beryllium-doped InAlP2 (P-4m2) with [Be_Al] = 1.4×10²¹ cm⁻³ (12.5% of that sublattice), ordered alloy, neutral dopants in a periodic supercell, undoped r2SCAN lattice parameters, without SOC by HSE06 on r2SCAN geometries (remark: not checked against measurements) -> valence-band shift ΔE_v relative to the undoped crystal, aligned at the host cores 0.175 eV, Bloch spectral weight of the VB edge 99 %, proportion of the VBM wavefunction residing on Be 0.9 %, CBM energy of the doped crystal relative to the pristine CBM, after alignment at the host cores 0.120 eV, unfolded spectral weight of the conduction band minimum 100 %, CBM weight on Be 1.4 %
heavily Te-doped AlN (P6₃mc) at a doping level of 6.7×10²⁰ cm⁻³ (1.39% of N replaced), periodic charge-neutral dopants, lattice of the undoped crystal from r2SCAN, site point group m, no spin-orbit coupling by LAK on r2SCAN geometries (remark: not checked against measurements) -> valence-band shift ΔE_v relative to the undoped crystal, aligned at the host cores -0.106 eV, Bloch spectral weight of the VB edge 79 %, proportion of the VBM wavefunction residing on Te 2.7 %, energy of the minority-spin valence band edge relative to the majority-spin edge 0.008 eV, CBM energy of the doped crystal relative to the pristine CBM, after alignment at the host cores -0.024 eV, unfolded spectral weight of the conduction band minimum 79 %
Zn2SnO4 (P4122) doped with Ce on 3.12% of the Zn sites (7.7×10²⁰ cm⁻³), dopants: neutral and periodic, site neighbors: 4 O, lattice: undoped r2SCAN, SOC: off by LAK on r2SCAN geometries (remark: not checked against measurements; the relaxation didn't fully converge) -> valence-band shift ΔE_v relative to the undoped crystal, aligned at the host cores -0.035 eV, Bloch spectral weight of the VB edge 97 %, proportion of the VBM wavefunction residing on Ce 0.1 %, energy of the minority-spin valence band edge relative to the majority-spin edge 0.000 eV, CBM energy of the doped crystal relative to the pristine CBM, after alignment at the host cores 0.045 eV, unfolded spectral weight of the conduction band minimum 95 %
2H-WS2 (P63/mmc) with 6.25% of the S atoms replaced by F (2.3×10²¹ cm⁻³), bulk layered crystal, periodic neutral dopants, undoped r2SCAN+rVV10 lattice, site symmetry m, no SOC by r2SCAN on r2SCAN+rVV10 geometries (remark: not checked against measurements; another form is close in energy, and other methods may prefer it) -> valence-band shift ΔE_v relative to the undoped crystal, aligned at the host cores -0.042 eV, Bloch spectral weight of the VB edge 95 %, proportion of the VBM wavefunction residing on F 0.6 %, energy of the minority-spin valence band edge relative to the majority-spin edge 0.043 eV, CBM energy of the doped crystal relative to the pristine CBM, after alignment at the host cores -0.024 eV, unfolded spectral weight of the conduction band minimum 69 %
2H-MoTe2 (P63/mmc) with 6.25% of the Te atoms replaced by I (1.6×10²¹ cm⁻³), bulk van der Waals crystal, ordered neutral dopants, lattice fixed at undoped-host r2SCAN+rVV10 values, 3m site, without spin-orbit coupling by HSE06 on r2SCAN+rVV10 geometries (remark: not checked against measurements; another form is close in energy, and other methods may prefer it; its carriers are neither clearly free nor bound) -> valence-band shift ΔE_v relative to the undoped crystal, aligned at the host cores -0.083 eV, Bloch spectral weight of the VB edge 93 %, proportion of the VBM wavefunction residing on I 0.4 %
Se-site-doped 2H-MoSe2 (P63/mmc) with an atomic ratio O/(Se + O) of 2.08% (6.7×10²⁰ cm⁻³), periodically doped bulk layered solid, neutral dopants, cell held at the pristine r2SCAN+rVV10 size and shape, no spin-orbit interaction by HSE06 on r2SCAN+rVV10 geometries (remark: not checked against measurements) -> valence-band shift ΔE_v relative to the undoped crystal, aligned at the host cores 0.036 eV, Bloch spectral weight of the VB edge 96 %, proportion of the VBM wavefunction residing on O 1.2 %, CBM energy of the doped crystal relative to the pristine CBM, after alignment at the host cores 0.035 eV, unfolded spectral weight of the conduction band minimum 90 %, CBM weight on O 0.2 %
γ-InSe (R3m) with Ge on 2% of the In sites (3.4×10²⁰ cm⁻³), bulk layered crystal, periodic array of neutral dopants, site beside 3 Se and 1 In (in its layer's upper half, along z), at the undoped r2SCAN+rVV10 lattice, site symmetry 3m, no spin-orbit coupling by TASK on r2SCAN+rVV10 geometries (remark: not checked against measurements; another form is close in energy, and other methods may prefer it) -> valence-band shift ΔE_v relative to the undoped crystal, aligned at the host cores -0.009 eV, Bloch spectral weight of the VB edge 100 %, proportion of the VBM wavefunction residing on Ge 0.3 %, energy of the minority-spin valence band edge relative to the majority-spin edge 0.010 eV
GaSb (F-43m) with Ge on 1.56% of the Sb sites (2.7×10²⁰ cm⁻³), periodic array of neutral dopants, at the undoped r2SCAN+rVV10 lattice, no spin-orbit coupling by TASK on r2SCAN geometries (remark: not checked against measurements) -> valence-band shift ΔE_v relative to the undoped crystal, aligned at the host cores 0.032 eV, Bloch spectral weight of the VB edge 99 %, proportion of the VBM wavefunction residing on Ge 1.3 %, CBM energy of the doped crystal relative to the pristine CBM, after alignment at the host cores 0.004 eV, unfolded spectral weight of the conduction band minimum 100 %, CBM weight on Ge 0.8 %